Relaxed structures from a DFT study of Cd on In's site next to P on In's site in InP (F-43m)

They can include metastable forms, forms that only their symmetry keeps from distorting, and reference structures, such as a clean host or a free molecule. Many lattices were held, and may come from another functional. Learned potentials proposed many of the starting structures, and made any amorphous part.

A supercell with the defect (1 Cd, 106 In and 109 P atoms, charge +1), relaxed in r2SCAN:
216
Lattice="0 0 17.7201 0 17.7203 0 -17.7203 0 0" pbc="T T T"
In -5.895 -0.001 0.003
In -14.848 2.906 -0.001
In -5.913 5.91 -0.001
In -0.014 5.906 0.014
In -14.769 8.86 0.003
In -8.862 8.857 -0.002
In -11.802 11.801 0.012
In -8.844 14.756 0.014
In -2.936 14.786 0.025
P -10.389 1.467 1.425
P -13.295 4.384 1.423
P -16.236 13.358 1.422
P -1.426 16.259 1.425
P -16.251 1.457 1.495
P -4.42 1.473 1.478
P -7.392 4.422 1.47
P -1.479 4.419 1.479
P -16.243 7.38 1.476
P -10.344 7.377 1.471
P -4.428 7.384 1.473
P -13.297 10.34 1.477
P -7.385 10.333 1.475
P -1.468 10.35 1.467
P -10.335 13.289 1.48
P -4.431 13.288 1.47
P -13.302 16.249 1.5
P -7.382 16.248 1.477
In -8.885 0 2.928
In -11.823 2.948 2.946
In -5.902 2.946 2.948
In -14.767 5.879 2.929
In -14.774 11.852 2.919
In -0.025 14.787 2.936
In -2.919 17.693 2.918
In -14.778 0.028 2.976
In -17.707 2.95 2.954
In -8.86 5.903 2.951
In -2.951 5.902 2.951
In -17.718 8.866 2.952
In -11.82 8.859 2.953
In -5.904 8.856 2.954
In -8.858 11.81 2.959
In -2.953 11.817 2.952
In -11.807 14.761 2.96
In -5.901 14.768 2.955
P -13.278 1.48 4.445
P -7.396 1.47 4.414
P -1.479 1.473 4.419
P -16.243 4.437 4.435
P -10.344 4.424 4.422
P -4.431 4.426 4.43
P -13.298 7.371 4.416
P -7.386 7.38 4.428
P -1.474 7.384 4.428
P -10.343 10.336 4.431
P -4.429 10.338 4.428
P -16.233 10.354 4.412
P -13.294 13.292 4.428
P -7.383 13.292 4.432
P -1.471 13.289 4.43
P -16.248 16.24 4.426
P -10.337 16.246 4.428
P -4.425 16.252 4.424
In -11.807 0 5.91
In -5.909 0 5.907
In -0.004 0 5.894
In -2.949 2.946 5.902
In -14.769 2.957 5.904
In -8.857 2.953 5.898
In -11.815 5.909 5.902
In -5.906 5.906 5.905
In 0.001 5.911 5.912
In -14.767 8.864 5.901
In -8.86 8.86 5.903
In -2.955 8.857 5.903
In -17.718 11.809 5.903
In -11.819 11.814 5.908
In -5.907 11.812 5.906
In -14.774 14.769 5.898
In -8.862 14.767 5.908
In -2.955 14.769 5.901
P -16.248 1.479 7.376
P -10.334 1.477 7.385
P -4.416 1.47 7.395
P -13.294 4.433 7.383
P -7.382 4.427 7.381
P -1.471 4.422 7.39
P -16.235 7.375 7.397
P -10.339 7.385 7.382
P -4.429 7.38 7.385
P -13.299 10.35 7.395
P -7.386 10.338 7.385
P -1.476 10.334 7.384
P -16.24 13.291 7.383
P -10.345 13.296 7.39
P -4.432 13.293 7.383
P -13.289 16.239 7.376
P -7.398 16.25 7.398
P -1.477 16.248 7.382
In -14.768 0 8.829
In -11.802 2.97 8.845
In -0.014 14.757 8.844
In -8.883 0 8.882
In -2.929 0.001 8.884
In -17.714 2.947 8.866
In -5.899 2.953 8.856
In -14.768 5.883 8.882
In -8.854 5.911 8.854
In -2.952 5.903 8.859
In -11.818 8.863 8.859
In -5.904 8.861 8.859
In 0.001 8.858 8.861
In -14.768 11.84 8.881
In -8.862 11.818 8.861
In -2.959 11.811 8.858
In -11.822 14.772 8.862
In -5.909 14.768 8.861
P -13.291 1.475 10.312
P -7.386 1.477 10.333
P -10.335 4.435 10.334
P -4.423 4.425 10.343
P -13.295 7.383 10.337
P -7.383 7.385 10.339
P -1.472 7.378 10.343
P -16.24 10.338 10.337
P -10.342 10.342 10.342
P -4.431 10.336 10.342
P -7.39 13.296 10.345
P -1.48 13.29 10.335
P -16.241 16.246 10.315
P -4.429 16.246 10.336
P -1.426 1.468 10.388
P -16.232 4.379 10.387
P -13.297 13.337 10.385
P -10.381 16.247 10.381
In -5.91 0 11.807
In -11.832 0.058 11.831
In -14.715 2.911 11.85
In -2.948 2.949 11.822
In -8.846 2.97 11.801
In -17.714 5.901 11.818
In -11.805 5.919 11.803
In -5.904 5.909 11.815
In -14.768 8.859 11.814
In -8.86 8.863 11.818
In -2.954 8.86 11.82
In -11.818 11.816 11.817
In -5.908 11.814 11.819
In -0.013 11.801 11.801
In -14.823 14.794 11.842
In -8.862 14.772 11.822
In -2.961 14.762 11.807
In -17.691 17.66 11.851
P -10.313 1.474 13.29
P -4.445 1.48 13.278
P -13.295 4.447 13.293
P -7.384 4.433 13.293
P -1.424 4.384 13.294
P -16.246 7.388 13.289
P -10.338 7.382 13.294
P -4.417 7.371 13.298
P -13.289 10.334 13.288
P -7.396 10.349 13.299
P -1.477 10.341 13.296
P -16.243 13.27 13.291
P -10.385 13.337 13.296
P -4.428 13.292 13.294
P -7.376 16.239 13.288
P -1.501 16.25 13.301
P -13.446 16.42 13.447
P -16.061 1.289 13.476
In -11.851 2.91 14.712
In -17.665 14.823 14.719
In -8.831 -0.001 14.767
In -2.976 0.028 14.778
In -0.001 2.906 14.846
In -5.905 2.956 14.768
In -14.774 5.926 14.772
In -8.883 5.882 14.768
In -2.93 5.879 14.767
In -11.815 8.858 14.767
In -5.902 8.863 14.768
In -0.004 8.86 14.769
In -14.769 11.791 14.769
In -8.882 11.839 14.767
In -2.919 11.852 14.774
In -11.842 14.793 14.822
In -5.899 14.769 14.774
P -14.76 17.691 14.758
P -13.476 1.288 16.06
P -16.053 16.451 16.052
P -7.377 1.477 16.247
P -16.242 4.44 16.24
P -10.389 4.377 16.231
P -4.436 4.436 16.242
P -13.29 7.387 16.245
P -7.398 7.374 16.234
P -1.476 7.381 16.242
P -16.247 10.334 16.247
P -10.338 10.337 16.239
P -4.412 10.354 16.233
P -13.291 13.27 16.243
P -7.383 13.29 16.239
P -1.422 13.359 16.234
P -10.316 16.245 16.241
P -4.426 16.239 16.247
P -1.493 1.455 16.252
Cd -17.694 0.048 17.696
In -8.868 2.946 17.712
In -2.954 2.949 17.706
In -11.819 5.9 17.713
In -2.953 8.866 17.718
In -17.714 11.834 17.712
In -5.904 11.809 17.717
In -14.721 14.822 17.665
In -11.851 17.659 17.69
